Calculated properties

Ga4Pt4Sr3 in #71
functional: r2SCAN
interband imaginary permittivity ε″ at 0.5 eV: 77
interband imaginary permittivity ε″ at 0.75 eV: 36
interband imaginary permittivity ε″ at 1 eV: 23
interband imaginary permittivity ε″ at 1.25 eV: 19
interband imaginary permittivity ε″ at 1.5 eV: 18
interband imaginary permittivity ε″ at 2 eV: 13